formula & symmetry & system & theory & remark & result \\
\hline
lead zirconate (PbZrO$_3$) & Imma & neutral O-site vacancy ($\mathrm{V_{O}}$) (site 1 of 2), 30-atom cell, from the pure elements & HSE06 & doubtful: the cells may differ in a second way, such as a distortion that only some of them made, so their differences needn't come from the stated change & defect formation energy 4.89 eV \\
Ni$_7$W & P-6m2 & Pt substituting for Ni ($\mathrm{Pt_{Ni}}$) (site 2 of 3), 1 in 21 & PBEsol & - & substitution energy -0.13 eV \\
Ni2SeTe2 & P-1 & (001) surface, 5.0 Å film & r2SCAN & - & mean distance to the nearest neighbour 2.428 Å; distance between the film's outermost nuclei 3.570 Å; shortest distance between two atoms 2.314 Å \\
Ir$_3$Nb & Pm-3m & Si substituting for Ir ($\mathrm{Si_{Ir}}$), 1 in 24 & HSEsol & - & density of states within about 0.4 eV of the Fermi level 0.254 states/eV per atom \\
In2Ga2N3As & R3m & (11-20) surface, 3.5 Å film & r2SCAN & - & surface energy 0.69 J/m2 \\
infinite-layer CaCuO$_2$ & - & Ag substituting for Ca ($\mathrm{Ag_{Ca}}$), 1 in 8 & PBEsol & - & density of states within about 0.4 eV of the Fermi level 0.333 states/eV per atom \\
aluminum vanadate (AlVO$_4$) & Cmcm & (1 1 0) facet, 9.1 Å film & LAK & - & ionization energy 8.10 eV \\
GeMo$_3$Si$_5$ & Imm2 & (0 1 0) facet, 9.6 Å film & PET-OMAD-S (machine-learned potential) & - & surface energy 2.76 J/m2 \\
Mg$_3$PdZn & - & film, in (110) orientation,, about 9 Å thick (on the ordered crystal's own axes), with In for the outermost Mg & r2SCAN & - & calculated band gap 0.00 eV \\
AlAuTi & I4mm & - & rVV10+SOC & - & density of states within about 0.2 eV of the Fermi level 0.551 states/eV per atom; mean Fermi velocity 3.884 10⁵ m/s \\
Au$_{2}$Rb$_{5}$KBr$_{4}$ & C2/m, #12 & - & PBEsol & - & shear modulus (Hill average) 6.38 GPa; Young's modulus (Hill average) 16.47 GPa; highest zone-centre vibration of the computed cell 105.1 cm⁻¹; energy of mixing from Rb3AuBr2 and K3AuBr2 in the Immm structure 1.638 meV/atom; Poisson's ratio (Hill average) 0.290; longitudinal speed of sound in a polycrystal 2.285 km/s \\
Cu$_2$GeTe$_4$Zn & I-42m & Ag substituting for Cu ($\mathrm{Ag_{Cu}}$), 1 in 8 & HSE06 & doubtful: it includes the strain energy of another functional's geometry & substitution energy 0.28 eV \\
In$_4$Mg$_7$Sn & P-3m1 & neutral Mg-site vacancy ($\mathrm{V_{Mg}}$) (site 4 of 4), 48-atom cell & PBEsol & - & density of states within about 0.4 eV of the Fermi level 0.371 states/eV per atom \\
Bi$_2$Cs$_3$ & C2/c & Sn substituting for Bi ($\mathrm{Sn_{Bi}}$), 12.5% Sn & rMS-RPBEl & - & density of states within about 0.4 eV of the Fermi level 0.883 states/eV per atom \\
In$_2$Ni & Fddd & (0 1 0) facet, 7.0 Å film & LDA & doubtful: it includes the strain energy of another functional's geometry & surface energy 1.13 J/m2 \\
La$_2$S$_3$Se & Imm2 & - & sX-LDA & doubtful: it includes the strain energy of another functional's geometry & energy of mixing from LaSe2 and LaS2 in the Immm structure -10.64 meV/atom \\